First-principles data

Calculations on a substitutional Nb impurity at the W site (site 1 of 2) in W2TiMoTe8 (tungsten titanium molybdenum telluride) (P3m1) (on 1 of 6 sublattice sites) with rVV10 yield an electronic DOS in a window of about ±0.4 eV centered on the Fermi energy of 0.408 states/eV per atom.
With r2SCAN, we obtain for a substitutional Hg impurity at the Al site in Zn-Al compound Zn7Al (Fm-3m) (on 1 of 4 sublattice sites) an electronic DOS in a window of about ±0.4 eV centered on the Fermi energy of 0.301 states/eV per atom.
Calculations on a neutral Al-on-P antisite in Ga4AlN4P (Imm2) (50-atom cell) with PBEsol yield an electronic DOS in a window of about ±0.4 eV centered on the Fermi energy of 0.108 states/eV per atom.
With r2SCAN, we obtain for Hf substituting for Ti in Ti3Ir2Sn3 (P-62m) (1 in 9) an electronic DOS in a window of about ±0.4 eV centered on the Fermi energy of 0.673 states/eV per atom.